gas-phase dissociation GaH3(NCMe) → GaH3 + MeCN, NCMe: acetonitrile / B2GP-PLYP-D3(BJ)//ωB97X-D3(BJ) (remark: not checked against measurements) / bond dissociation energy at 0 K 0.61 eV
NH₃ on N/Ti-terminated TiN(100) / optB88-vdW//rev-vdW-DF2 (remark: the same calculation in rev-vdW-DF2 missed its lab check on binding energies) / harmonic free energy of adsorption at 10 Pa (200 °C) 0.23 eV / harmonic free energy of adsorption at 10 Pa (300 °C) 0.44 eV / harmonic free energy of adsorption at 10 Pa (400 °C) 0.65 eV
a-InZnO (In:Zn = 1:5), O atom (of a hydroxyl; neighbours Zn at 2.00 Å (which has 5 O), Zn at 2.00 Å (4 O), Zn at 2.02 Å (4 O); H at 1.022 Å; 1.02 Å from the defect) at interstitial H (charge +1; as a hydroxyl; nearest metals Zn at 2.4 Å, Zn at 2.4 Å, Zn at 2.4 Å, Zn at 2.5 Å and Zn at 2.5 Å) / LAK on r2SCAN geometries (remark: such values missed their lab check; a learned potential made the glass) / quadrupole coupling C_Q of ¹⁷O -3.61 MHz / field-gradient asymmetry η 0.45
B diffusing outward at the Rh(111) surface, 1.8 B/nm², subsurface (≤ 2.15 Å deep) → surface, most stable site of each / r2SCAN+rVV10 on rescaled rev-vdW-DF2 geometries (remark: not checked against measurements; the slab may have a lower magnetic state) / overall barrier (without zero-point energy) 1.53 eV
gas-phase dissociative electron attachment e⁻ + IrCp(C2Me2)(CO) → Ir(C2Me2)(CO)⁻ + Cp, C2Me2: 2-butyne / r2SCAN-D4//ωB97X-D3(BJ) (remark: not checked against measurements) / thermochemical threshold energy at 0 K 1.88 eV
gaseous RuI(CO)4, name: tetracarbonyliodoruthenium / ωB97X-D3(BJ) / largest C-Ru-I angle 160 degrees
[Bi(OH)₄]⁻ anion in water, sawhorse geometry, spin singlet / B3LYP-D4/C-PCM with no outer waters / O-H bond length of the most positive H 0.971 Å / zero-point energy 126.7 kJ/mol / coordination number of Bi 4
reaction OH* → H* + O* on Al-terminated RuAl(100) precovered with 20.5 O per nm², A = 1.07 nm² / harmonic transition-state theory on r2SCAN+rVV10//rev-vdW-DF2 (remark: the same calculation in rev-vdW-DF2 missed its lab check on clean surfaces' barriers; the surface itself rearranges; an adsorbed state may be short-lived; the layer has a lower arrangement that the search missed; the barrier may be too high, as the path starts above the reactants' lowest state; the saddle has no imaginary mode on a rigid slab; may include a further rebuilding of the surface) / log10 of the backward rate constant in s⁻¹ (300 °C, per site at unit coverages) -6.7